DFT results

According to HISS, an oxygen vacancy near the a-SiO2/β-Ga2O3(-201) interface (site in the amorphous SiO2 film, 0.4 Å off interface 2, bonds to 2 gallium and 1 silicon) (remark: one site in one model; shallow levels aren't counted) has a stable charge with the Fermi level at the VBM of β-Ga2O3 of 2 e and a stable charge with the Fermi level at the CBM of β-Ga2O3 of 0.00 e.